First-principles data

| formula | system | method | remark | result |
|---|---|---|---|---|
| reaction Rh(acac)(cod)* + O* → Rh(CH3C(O)CHC(CH2)O)(cod)* + OH* on Rh(211) precovered with 7.9 O per nm² | 1.78 nm² cell, acac: acetylacetonate, cod: 1,5-cyclooctadiene | optB88-vdW//rev-vdW-DF2 | the same calculation in rev-vdW-DF2 missed its lab check on clean surfaces' barriers; the surface itself rearranges; the layer rearranges into a higher form than its reference, and a lower one may exist; the barrier may be too high, as the path starts above the reactants' lowest state | activation barrier with respect to the separately adsorbed reactants 2.01 eV |
| reaction Ir(EtCp)(cod)* + O* → Ir(cod)* + cyclo[C(CH2CH3)(O)CHCHCHCH]* on Ir(211) | cod: 1,5-cyclooctadiene | optB88-vdW//rev-vdW-DF2 | the same calculation in rev-vdW-DF2 missed its lab check; an adsorbate's ring lies on the surface, and has nearly left its metal; the saddle is only one stage's, and another may be higher; the barrier may be far too high, as the path may not begin at the reactant's lowest pose; DFT didn't follow the whole path | activation barrier with respect to the separately adsorbed reactants 1.86 eV |
| Si3H8* + I* → SiH3SiH2SiH2* + HI* over the Mo/Si-terminated (110) face of tetragonal MoSi2 | - | r²SCAN+rVV10//rev-vdW-DF2 | the same calculation in rev-vdW-DF2 missed its lab check; an adsorbate has partly split | activation barrier with respect to the separately adsorbed reactants 1.24 eV |
| H2* + F* → HF* + H* over Mo(321) at an F precoverage of 10.8 per nm² | A = 1.11 nm² | r²SCAN+rVV10//rev-vdW-DF2 | the same calculation in rev-vdW-DF2 missed its lab check on clean surfaces' barriers | activation barrier with respect to the separately adsorbed reactants 0.94 eV; reverse activation barrier from the separately adsorbed products 0.65 eV |
| the reaction N2H4* + F* → NH2NH* + HF* on Ru(0001) precovered with 11.8 F per nm² | 1.02 nm² cell | optB88-vdW//rev-vdW-DF2 | the same calculation in rev-vdW-DF2 missed its lab check on clean surfaces' barriers | activation barrier with respect to the separately adsorbed reactants 1.08 eV |
| WCl5_ads + AlH3_ads → AlH3Cl_ads + WCl4_ads over W(110) | - | rev-vdW-DF2 | this method missed its lab check; close to its periodic image, so may depend on the cell's size; only an estimate, as no saddle converged | activation barrier with respect to the separately adsorbed reactants 0.10 eV |
| HfI4(a) + H(a) → HfI3(a) + HI(a) step on the Si termination of HfSi(210) (axis lengths b < c < a) | - | optB88-vdW//rev-vdW-DF2 | the same calculation in rev-vdW-DF2 missed its lab check | activation barrier with respect to the separately adsorbed reactants 1.99 eV |
| H transfer from H2O2* to Me-amd* to form HMe-amd* and OOH* on Co(0001) | HMe-amd: N,N'-dimethylacetamidine, Me-amd: N,N'-dimethylacetamidinate | optB88-vdW//rev-vdW-DF2 | the same calculation in rev-vdW-DF2 missed its lab check; a reactant or product has no intact minimum | activation barrier with respect to the separately adsorbed reactants 0.10 eV |